DFT results

HfVO4 (P-4m2) by LDA → formation energy per atom -3.07 eV per atom
AuNiSe2 (Amm2) by PBEsol (remark: doubtful) → electronic density of states near the Fermi level (within about 0.4 eV) 0.730 states/eV per atom
Sn3Si7 (R3m) by GFN1-xTB (tight binding) → B0 70 GPa
Al3GaS4 (I422), 3 GPa by revPBE → volume per atom 20.1 A^3/atom